Simulation summary

Lu5Co6Ni5 in Imm2 by r2SCAN meta-GGA => average volume per atom 14 Å^3/atom
Zn4PNCl2 in I-42m, no. 121 by r2SCAN+rVV10 => shear modulus μ 27 GPa, modulus of elasticity 71 GPa